First-principles data

SrAg [Cmcm, No. 63], spin-orbit: if heavy
functional: isotropic Eliashberg theory in r2SCAN
Tc (iso. Eliashberg, r2SCAN, incl. any SOC correction): 0.0 K

yuanjiangite (AuSn)
functional: the bands' velocities (r2SCAN, with PBEsol's spin-orbit correction)
ħω_p (r2SCAN, incl. any SOC correction): 7.13 eV

MgSc2O4 [Fd-3m]
functional: DFT (r2SCAN)
remark: without LO-TO splitting
top zone-centre optical mode: 631 cm^-1

BaFeN2 [Cmce, No. 64]
functional: DFT (r2SCAN)
magnetic moment: 0.00 μ_B/atom